At the harmonic transition-state theory on r2SCAN+rVV10//rev-vdW-DF2 level, the reaction Sc(CH3NCH2)(N(CH3)2)* → Sc(N(CH3)2)* + CH3NCH2* on Al/Sc-terminated Al3Sc(111) (remark: the same calculation in rev-vdW-DF2 missed its lab check on barriers) shows a log10 of the forward rate constant in s⁻¹ (200 °C) of 0.8, a log10 of the forward rate constant in s⁻¹ (300 °C) of 2.9, a log10 of the forward rate constant in s⁻¹ (400 °C) of 4.3 and a log10 of the backward rate constant in s⁻¹ (300 °C, per site at unit coverages) of 4.6.

At the HSE06 on r2SCAN geometries level, an O atom (bonded to 1 In and 3 Zn; 3.28 Å from the defect) at interstitial H (charge +1; as a hydroxyl; nearest metals In at 2.6 Å, In at 2.6 Å, Ga at 2.8 Å, Zn at 3.4 Å and In at 3.5 Å) in low-density amorphous InGaZnO4 (4.75 g/cm³) (remark: such values missed their lab check; a learned potential made the glass) shows a quadrupole coupling C_Q of ¹⁷O of 2.38 MHz.

According to HSE06 (relaxed in HSE06), nitrogen incorporated in place of oxygen in an amorphous In-Zn-O network (In-to-Zn ratio of 1 to 2) (at an O site with original Zn–O bond lengths of 1.86, 1.90 and 1.90 Å) (remark: a learned potential made the glass; not checked against measurements, and a related check on crystals missed; the RPA puts such levels lower in energy; one site in one model) has a transition level below conduction band (+1/-1) of 0.43 eV.

At the optB88-vdW//rev-vdW-DF2 level, TiI(ads) → Ti(ads) + I(ads) on mixed Si/Ti-terminated Ti5Si3(0001) (remark: this method puts whole depositions too far uphill; the program warned about an electronic state) shows a reaction energy (each species adsorbed separately) of -0.36 eV.

At the r²SCAN level, a Ga atom (with a share of the trapped electrons; neighbours O at 1.87, 1.90 and 1.98 Å; nearest metal In at 2.75 Å; 1.54 Å from the defect) at an O vacancy (charge 0; the missing O was bonded to 1 In, 1 Ga and 1 Zn; nearest metals Ga at 1.5 Å, In at 1.7 Å, Zn at 2.0 Å, Ga at 3.1 Å and Zn at 3.5 Å) in a-In–Ga–Zn–O with cation ratio In:Ga:Zn = 2:1:1 (remark: not checked against measurements; a learned potential made the glass; with the core hole its sign may differ) shows an initial-state Ga 1s binding-energy shift (relative to its element's mean in the defect-free film) of 0.60 eV and an initial-state Ga 1s binding-energy shift (relative to the same atom without the defect) of 0.41 eV.

According to rev-vdW-DF2, F atom transfer from adsorbed CF2C(O)CC(CF3)O to the Al-terminated θ-CuAl2(001) surface, leaving CF3C(O)CC(CF)O* (remark: the surface itself rearranges) has a C-F distance in the transition state (breaking bond) of 1.64 Å, a magnitude of the transition state's imaginary frequency (rigid slab) of 115 cm-1, a net Bader charge on the adsorbate in the transition state of -4.08 e and a zero-point correction to the forward barrier of -0.04 eV.

According to r²SCAN, wurtzite Al0.67Sc0.33N with O on 6.25% of the anion sites and compensating vacancies on 2.08% of the cation sites (stress-free, one quasi-random Al31Sc16N45O3 cell) (remark: the same calculation in r2SCAN+rVV10 missed its lab check) has an electromechanical coupling kt² of 18.2 %.

At the optB88-vdW on rev-vdW-DF2 geometries level, an ordered monolayer of the alkyne C8H6 (R-C≡CH → RCC* + ½ H2, R = phenyl) on bare Mo(110) (4.09 molecules per nm², 2 per cell) (remark: not checked against measurements) shows a reaction energy per molecule (from the uncoated surface and the gas, negative if favourable) of -3.65 eV.